Simulation summary

Ga3PtSc4 (Pmm2) | r2SCAN | Sc 3d partial density of states at the Fermi level per eV per Sc atom: 0.77 | Pt 5d partial density of states at the Fermi level per eV per Pt atom: 0.12 | Ga 4s partial density of states at the Fermi level per eV per Ga atom: 0.016 | Ga 4p partial density of states at the Fermi level per eV per Ga atom: 0.28
RhCo2Nb8Sb4 (I-42m) | r2SCAN | volume: 18.0 Å³ per atom
In2Au15Ca2 (R-3m) | r2SCAN | electric field gradient Vzz at Ca: 1.53 ×10²¹ V/m² | (Vxx − Vyy)/Vzz at the Ca site: 0.00 | magnitude of the Ca quadrupole coupling constant: 1.51 MHz | highest Ca NQR frequency: 0.324 MHz | electric field gradient Vzz at In: -10.2 ×10²¹ V/m² | (Vxx − Vyy)/Vzz at the In site: 0.00
ZnAg2Pd3 (Cmmm) | r2SCAN | electric field gradient Vzz at Zn: -0.19 ×10²¹ V/m² | (Vxx − Vyy)/Vzz at the Zn site: 0.78 | magnitude of the Zn quadrupole coupling constant: 0.551 MHz | highest Zn NQR frequency: 0.151 MHz